DFT results

dissociation of CoH(PF<sub>3</sub>)<sub>4</sub>* into CoH(PF<sub>3</sub>)<sub>3</sub>* and PF<sub>3</sub>* on the Co/Si-terminated CoSi(100) surface precovered with 15.4 Si atoms per nm², 1.56 nm² surface supercell; RPBE//rev-vdW-DF2 (remark: this method puts whole depositions too far uphill; the layer is metastable); reaction energy (each species adsorbed separately) -0.01 eV
Ge(001)-(2×1)-H surface, reaction Ge2H6(g) + H* → GeH3* + GeH4(g) (exchange with a surface group; the molecule's Ge atom gives one of its own H atoms to the leaving group, and takes the surface's) at a surface Sn atom next to Ge, surface cell area 2.56 nm²; rev-vdW-DF2//r2SCAN+rVV10 (remark: not checked against measurements; the path's product lies well above the lowest); reaction energy (from the separated reactants to the separated products) 0.53 eV; reaction energy (from the separated reactants to the adsorbed products, before desorption) 0.38 eV; desorption energy of the gaseous product 0.15 eV
the reaction cyclo[CH2CH2CH2CH2CH2CH]* → cyclo[CH2CH2CH2CH2CHCH]* + H* on Ir(100); optB88-vdW//rev-vdW-DF2 (remark: not checked against measurements); reaction energy (each species adsorbed separately) -0.50 eV
decomposition of surface-bound CH<sub>3</sub>OH to surface-bound CH<sub>3</sub>O and H on Rh(211) with 2.8 coadsorbed CH<sub>2</sub>CHCH<sub>2</sub> per nm², 1.07 nm² surface supercell; rev-vdW-DF2 (remark: not checked against measurements); reaction energy (each species adsorbed separately) -0.26 eV
reaction Zr(CH3)Cp2* → ZrCp2* + CH3* on Al-terminated D023-ZrAl3(110); rev-vdW-DF2 (remark: this method puts whole depositions too far uphill); reaction energy (each species adsorbed separately) -0.02 eV
splitting of CH<sub>3</sub>NC(CH<sub>3</sub>)NCH* into CH<sub>3</sub>CNCH* + CH<sub>3</sub>N* on the mixed cobalt/silicon-terminated CoSi<sub>2</sub>(110) surface; rev-vdW-DF2 (remark: not checked against measurements); reaction energy (each species adsorbed separately) -0.24 eV
cyclo[C(CH<sub>3</sub>)CH<sub>2</sub>CH<sub>2</sub>CH<sub>2</sub>CH]_ads → cyclo[C(CH<sub>3</sub>)CH<sub>2</sub>CH<sub>2</sub>CHCH]_ads + H_ads at the Hf/N-terminated HfN(100) surface; optB88-vdW//rev-vdW-DF2 (remark: not checked against measurements); reaction energy (each species adsorbed separately) -0.25 eV
the reaction Mo(acac)* + H* → Mo* + Hacac* on Mo(111), Hacac: acetylacetone (enol), acac: acetylacetonate; r2SCAN+rVV10//rev-vdW-DF2 (remark: this method puts whole depositions too far uphill); reaction energy (each species adsorbed separately) 1.12 eV